Simulation summary

Within PBEsol, P at the Σ11 [1-10] symmetric tilt grain boundary with (332) boundary plane in fcc Cu (0.83 solute atoms/nm²) (remark: the same calculation in r2SCAN missed its lab check) is found to have a segregation energy from its most stable site in bulk Cu (negative if bound) (most stable site) of -0.54 eV.